DFT results

missing O atom with H added, near the boundary of amorphous SiO2 on amorphous InGaZnO4 (model 2) (0.5 Å into the amorphous SiO2 from interface 2) was studied in r²SCAN (remark: one site in one model; the passivant doesn't stay bonded at the defect; its depth differs with its charge; this method missed its lab check), where its length of the O-H bond, charge +3 equals 0.965 Å, its harmonic O-H stretching-mode wavenumber (q = +3) equals 3756 cm^-1, its anharmonic O-H stretch wavenumber, charge state +3 equals 3582 cm^-1, its harmonic O-D stretch wavenumber at charge state +3 equals 2734 cm^-1 and its anharmonic fundamental O–²H stretch wavenumber, charge state +3 equals 2641 cm^-1. Within r²SCAN, O vacancy with added H near the amorphous HfO2/amorphous InGaZn4O7 interface (0.9 Å into the amorphous InGaZn4O7 from interface 2) (remark: one site in one model; the passivant doesn't stay bonded at the defect; this method missed its lab check) is found to have a length of the O-H bond, charge +2 of 0.990 Å, a harmonic O-H stretching-mode wavenumber (q = +2) of 3246 cm^-1, an anharmonic O-H stretch wavenumber, charge state +2 of 2940 cm^-1, a harmonic O-D stretch wavenumber at charge state +2 of 2363 cm^-1 and an anharmonic fundamental O–²H stretch wavenumber, charge state +2 of 2202 cm^-1. Within r²SCAN, an O vacancy with added H near the interface of amorphous Al2O3 on amorphous InGaZnO4 (2.5 Å into the amorphous InGaZnO4 from interface 2) (remark: one site in one model; the passivant doesn't stay bonded at the defect; its depth differs with its charge; this method missed its lab check) is found to have a length of the O-H bond, charge +3 of 0.970 Å, a harmonic O-H stretching-mode wavenumber (q = +3) of 3701 cm^-1, an anharmonic O-H stretch wavenumber, charge state +3 of 3527 cm^-1, a harmonic O-D stretch wavenumber at charge state +3 of 2694 cm^-1 and an anharmonic fundamental O–²H stretch wavenumber, charge state +3 of 2601 cm^-1.